{"compound": "x = 1.75 composition of a-SiOₓ modeled by Si40O70", "system": "reaction Si-Si + NH3 → Si-NH2 + H-Si of one molecule with one Si-Si bond, typical 2.35 Å Si–Si bond, attacked Si bonded to 3 O and 1 Si, leaving Si to 3 O and 1 Si at angles 102°, 103°, 132° to the bond, molecule adjacent but unreacted", "method": "r2SCAN+rVV10", "remark": "the glass is a bond-switching model", "distance from the attacked Si to the leaving Si [Å]": 2.33, "distance from the attacked Si to the molecule's N [Å]": 3.34, "distance from the molecule's N to the transferred H [Å]": 1.02, "distance from the leaving Si to the transferred H [Å]": 3.09}